## NbN2F5 (space group #44)
r²SCAN + spin-orbit coupling results
hole-band spin splitting: 0.00 meV
conduction-band spin splitting: 0.00 meV

## Rb3LaAc2S6 (space group #12)
r²SCAN + spin-orbit coupling results
hole-band spin splitting: 0.00 meV
valence-band spin-splitting constant: 0.00 eV Å
conduction-band spin splitting: 0.00 meV
CB spin-splitting coefficient α: 0.00 eV Å

## LaTaN3 (space group P21/c)
r²SCAN + spin-orbit coupling results
hole-band spin splitting: 0.00 meV
valence-band spin-splitting constant: 0.00 eV Å
conduction-band spin splitting: 0.00 meV
CB spin-splitting coefficient α: 0.00 eV Å

## thortveitite (scandium pyrosilicate) (space group #12)
r²SCAN + spin-orbit coupling results
hole-band spin splitting: 0.00 meV
valence-band spin-splitting constant: 0.00 eV Å
conduction-band spin splitting: 0.00 meV
CB spin-splitting coefficient α: 0.00 eV Å